First-principles data

1. NH-decorated oxygen vacancy close to the a-SiO2/a-InGaZnO4 interface in model 2, 1.7 Å into the amorphous SiO2 from interface 1: HSE06 (remark: one site in one model; this method missed its lab check) one third of the trace of the 14N hyperfine tensor A, atom with the most spin, charge state +1 34.4 MHz